Crystal, Functional, Valence offset (film less substrate) [eV], Conduction offset (film less substrate) [eV]
trigonal Mg4Ta2O9(0001)/cubic AlSb(111)B junction, r2SCAN+rVV10 with HSE06 band edges, -4.35, -0.0209
tetragonal Sr2TiO4(001)/rhombohedral GeSb2Te4(0001) junction, r2SCAN+rVV10 with HSE06 band edges, -0.457, 2.85
monoclinic LuTaO4(010)/hexagonal MgTe(10-10) junction, r2SCAN+rVV10 with HSE06 band edges, -3.37, -0.774
P-43m Cu3VS4(100) on Pmc21 AlGaN2(100) [wurtzite (11-20)], r2SCAN+rVV10 with HSE06 band edges, 0.0521, -2.33